Calculated properties

r2SCAN on r2SCAN+rVV10 geometries gives intact adsorbed SiH2 on hydroxylated monoclinic HfO2(-111), with 2.3 terminal OH and 2.3 bridging OH per nm² (coverage 0.76 per nm²) a shift of the vacuum level by the adsorbate (relative to the adsorbate-free surface) of 0.07 eV.
r2SCAN+rVV10 predicts that the reaction GaCl3(g) → GaCl2* + Cl* (dissociative adsorption; GaCl2 goes to the N atom and Cl to the Al atom) at two top atoms that face each other across a trough (bare Al and bare N) on adsorbate-free AlN(101̄0) (lateral cell area of 1.23 nm²) (remark: other bonds change too) has a Bader charge of the reacting Al atom at the transition state of 2.49 e, a Bader charge of the reacting N atom at the transition state of -2.23 e, a Bader charge of the reacting Ga atom at the transition state of 1.63 e and a Bader charge of the reacting Cl atom at the transition state of -0.85 e.
HSE gives interstitial C near the interface between nitrided SiO₂ and the polar faces of 4H-SiC (5.9 Å into the 4H-SiC from interface 1, the Si face, (0001), of 4H-SiC against nitrided SiO2, bonded to 1 C + 2 Si at charge +2, bonded to 1 C + 3 Si at charge -2, Fermi level at the VBM of 4H-SiC, against graphite) (remark: one site in one model; not checked against measurements) a formation energy (charge +2) of 4.00 eV, a formation energy (charge +1) of 4.93 eV and a formation energy (charge 0) of 6.56 eV.
harmonic transition-state theory on RPBE//rev-vdW-DF2 gives the reaction Rh(C2H4)2(acac)* → Rh(CH3C(O)CHC(CH2)O)(C2H4)2* + H* on Rh(211) precovered with 7.9 O per nm² (1.78 nm² cell, acac: acetylacetonate) (remark: the surface itself rearranges; any barrier to entering the layer is left out; may be too fast, as any rise to the separated fragments isn't counted) a log10 of the reaction probability per collision from the gas (300 °C, if the layer doesn't block it) of -26.0.
rev-vdW-DF2 predicts that the reaction Mo((CH3)3CN)2(N(CH3)2)2* → Mo((CH3)3CN)2(CH3NCH2)(N(CH3)2)* + H* on Mo(321) precovered with 5.4 CH3 per nm² (1.67 nm² cell) (remark: this method missed its lab check on clean surfaces' barriers; the barrier may be far too high, as the path may not begin at the reactant's lowest pose; the layer rearranges into a higher form than its reference, and a lower one may exist; the search may have missed a lower arrangement of the layer; the clean surface's value is doubtful) has an energy of the transition state less that on the clean surface, both relative to the gas of 3.57 eV.
r²SCAN predicts that a vacancy on an O site in a stack of m-HfO₂(010) with Mo(110) electrodes on both sides (distance to the outermost electrode plane 9.2 Å, interface 1, in HfO₂ (monoclinic), coordination 4 Hf, sheet density 9.4×10¹³ cm⁻²) (remark: one site in one model) has a charge state at the electrode's Fermi level of 0.00 e, a number of Bader electrons that the electrode gains from the defect of 0.00 and a shortest distance across the vacancy, Hf-Hf of 3.39 Å.
optB88-vdW//rev-vdW-DF2 gives the reaction Ni(CH2CHCH2)(Cp)* → Ni(Cp)* + CH2CHCH2* on Al/Ni-terminated NiAl(110) precovered with 4.3 C2H5 per nm² (lateral cell area: 0.94 nm²) (remark: the same calculation in rev-vdW-DF2 missed its lab check on clean surfaces' barriers; the layer rearranges into a higher form than its reference, and a lower one may exist; DFT didn't follow the whole path) an activation barrier from the adsorbed reactant of 1.87 eV and an energy of the transition state relative to the gas-phase reactant of 1.42 eV.
LAK on r2SCAN geometries predicts that an O atom (bonded to 3 Ga; 3.05 Å from the defect) at an O vacancy (charge +2; the missing O was bonded to 3 Ga; nearest metals Ga at 1.6 Å, Ga at 2.3 Å, Ga at 3.0 Å, Ga at 3.2 Å and Ga at 3.3 Å) in amorphous In-Ga-Zn oxide (In:Ga:Zn = 1:4:1) (remark: such values missed their lab check; a learned potential made the glass; includes a lasting rearrangement of the glass) has a quadrupole coupling C_Q of ¹⁷O of 5.04 MHz.
r2SCAN molecular dynamics predicts that the recoil ejection of F from the surface of fluorinated bixbyite In₂O₃(111) with 3.4 bridging F per nm² (6.236 eV primary knock-on atom F, 0.32 Å deeper than the outermost atom, 3 F–In bonds to the slab, directed along the normal toward vacuum, 1.78 nm² cell, 0 K, one simulation) has a magnetic moment within the F's atomic spheres (at 6.89 fs) of 0.00 μB, a magnetic moment within the F's atomic spheres (at 14.51 fs) of 0.00 μB, a magnetic moment within the F's atomic spheres (at 21.87 fs) of 0.00 μB, a magnetic moment within the F's atomic spheres (at 32.48 fs) of 0.00 μB, a magnetic moment within the F's atomic spheres (at 45.39 fs) of 0.39 μB and a magnetic moment within the F's atomic spheres (at 57.8 fs) of 0.44 μB.
LAK on r2SCAN geometries gives an O atom (bonded to 2 Ga and 1 Zn; 3.72 Å from the defect) at interstitial H (charge +1; as a hydroxyl; nearest metals Ga at 2.4 Å, Zn at 2.6 Å, Ga at 3.2 Å, Zn at 3.4 Å and Zn at 3.6 Å) in non-crystalline Ga-Zn oxide of metal composition Ga:Zn = 1:1 (remark: such values missed their lab check; a learned potential made the glass; includes a lasting rearrangement of the glass) a quadrupole coupling C_Q of ¹⁷O of 5.09 MHz.
r2SCAN on r2SCAN+rVV10 geometries gives a C atom (in C2H6N; bonded to 3 H and N; one of 4 alike) of the adsorbed product of the step Ti(NMe2)3* → Ti(NMe2)2* + NMe2* (earlier: Ti(NMe2)4 dissociates at its bond to NMe2) on bare Cu(111) (coverage 1.14 per nm²) (remark: the product may have lower forms) a Bader charge of C (ground state) of 0.40 e, a Bader charge of C (with the core hole, counting its charge) of -0.76 e, an adsorbate's gain of Bader electrons with the core hole (which overstates the charge transfer) of 0.63 and a range of the initial-state C 1s shifts over the like atoms (highest less lowest) of 0.21 eV.
transition-state theory on RPBE with r2SCAN+rVV10's prefactor gives a single Al adatom at a B step (with a triangular microfacet), with Ge in every second site of its edge, of Al(111) (remark: the same calculation in r2SCAN+rVV10 missed its lab check on barriers; the adatom is metastable, as it's lower once it enters or rearranges the surface; the added element's arrangement is assumed; the prefactor is assumed, and may be tenfold off; only a scale, as the barrier is under 3 kT) a rate per path of descending the step by exchange (25 °C) of 2.3e+12 s⁻¹, a rate per path of descending the step by exchange (100 °C) of 2.6e+12 s⁻¹, a rate per path of descending the step by exchange (250 °C) of 3e+12 s⁻¹ and a rate per path of descending the step by exchange (400 °C) of 3.2e+12 s⁻¹.